Calculated properties

When cleavage of the GeH₃–H bond in gas-phase GeH₄ is calculated with CCSD(T)//ωB97X-D3(BJ) (remark: not checked against measurements), the bond dissociation energy at 0 K is 3.61 eV.

When the gas-phase dissociation CH2tBu → CH3C(CH)(CH3)2 + H (parent molecule: neopentyl radical) is calculated with PBE0-D3(BJ)//ωB97X-D3(BJ) (remark: not checked against measurements; a ground state's spin is unsure), the bond dissociation energy at 0 K is 4.51 eV.

We ran ωB97M-V//ωB97X-D3(BJ) on cleavage of the TaClBr–Br bond in gas-phase TaClBr₂ (remark: not checked against measurements; a ground state's spin is unsure) and found that its bond dissociation energy at 0 K is 4.05 eV.

We ran r2SCAN-D4//ωB97X-D3(BJ) on the gas-phase dissociation Ti(SiH3)(OMe)3 → Ti(SiH3)(OMe)2 + OCH3 (remark: not checked against measurements) and found that its bond dissociation energy at 0 K is 4.44 eV.